Computed values

According to r2SCAN meta-GGA, Ru on Ta's site in amorphous Ta50C25N25 (mean over sites) (remark: a learned potential made the glass) has a QTAIM charge of Ru of -0.01 e, a Bader volume of Ru of 16.2 Å^3, a μ(Ru) of 0.0 μ_B and a distance from Ru to its nearest neighbor of 2.03 Å.
At the rev-vdW-DF2//PBE0-D3(BJ) level, the gas-phase reaction HCl → Cl + H (remark: not checked against measurements) shows a heat of reaction, ΔH, at 298 K of 436.2 kJ/mol.
According to r2SCAN meta-GGA, a free-standing 1.65 nm diameter [111] nanowire of W (Im-3m) (37 atoms per repeat, 300 K, current along the wire) (remark: not checked against measurements) has a G_ball of 27.7 G₀, a ballistic conductance per unit area of 0.999 ×10¹⁵ S/m², a Sharvin conductance per unit area relative to the bulk value of 1.20 and an electrical conductivity normalized to the bulk value for the same constant relaxation time of 0.806.
According to r2SCAN meta-GGA, an O atom (bonded to 2 Ga and 1 Zn; 3.94 Å from the defect) at an O vacancy holding one H (charge +1; as H on metal; the missing O was bonded to 2 In, 1 Ga and 1 Zn; nearest metals Ga at 1.8 Å, In at 2.2 Å, In at 2.3 Å, Zn at 2.4 Å and In at 3.6 Å) in a-InGaZnO₄ model prepared by cooling at 270 K/ps (remark: not checked against measurements; a learned potential made the glass; without the cell's charged background, about 0.2 eV higher per unit of positive charge; with the core hole its sign may differ) has an initial-state ΔBE(O 1s) vs. the O mean in the defect-free film of 0.21 eV and a defect-induced initial-state shift in the O 1s binding energy of the same atom of 0.01 eV.